Simulation summary

The (100) surface of La2SnS5 [Pbam] was studied in r2SCAN+rVV10, where its surface energy equals 0.63 J m-2.
A (001)-oriented surface of Hf₇V₉Si₈ [P4mm, tetragonal] was studied in DFT (r2SCAN), where its surface energy equals 2.39 J m-2.
A (011̄8)-oriented surface of Ni₄Ga₂Ge₅ [R3̄m, rhombohedral] (non-spin-polarized) was studied in DFT (PBEsol), where its surface energy equals 0.99 J m-2.
A (100)-oriented surface of ordered In₀.₂₅Ga₀.₇₅Sb [P4̄3m, cubic] was studied in r2SCAN+rVV10, where its surface energy equals 0.77 J m-2.
Within DFT (r2SCAN), a (310)-oriented surface of Y₄RhSe₃ [I4̄3m, cubic] is found to have a surface energy of 0.95 J m-2.
The (10-13) surface of Th2O2Se [P-3m1] was studied in DFT (r2SCAN), where its surface energy equals 0.85 J m-2.
A (100)-oriented surface of Sn₅O₆ [P1̄, triclinic] was studied in DFT (r2SCAN), where its surface energy equals 0.07 J m-2.
A (111)-oriented surface of tetranickel nitride [Pm3̄m, cubic] was studied in RPBE, where its surface energy equals 1.44 J m-2.
The (11-23) surface of Tl6SiCS7 [R3] was studied in r2SCAN+rVV10 (remark: perhaps lowered by a distortion), where its surface energy equals 0.30 J m-2.
A (0001)-oriented surface of SrZr₂ON₂ [P3̄m1, trigonal] was studied in DFT (r2SCAN), where its surface energy equals 1.02 J m-2.
Within r2SCAN+rVV10, a (111̄)-oriented surface of SiTeSe [Cc, monoclinic] is found to have a surface energy of 0.56 J m-2.
Within DFT (r2SCAN), a (022̄1)-oriented surface of ScZr₃Fe₂Al₆ [R3m, rhombohedral] is found to have a surface energy of 1.81 J m-2.